Computed values

With MACE-MPA-0 (machine-learned potential), we obtain for Ca₂Mg₂OF₆ [Pmmn, No. 59] (-1% biaxial strain parallel to (001)) a strain-induced change in total energy of 1.213 meV atom⁻¹ and an average in-plane normal stress (+ tensile, − compressive) of -1.521 GPa.
Calculations on Zn₈S₅Se₃ [P3m1, No. 156] (+1% [1-100] uniaxial strain) with PET-OMat-S (machine-learned potential) yield a strain-induced change in total energy of 0.575 meV atom⁻¹ and an applied uniaxial stress (σ > 0 for tension) of 0.845 GPa.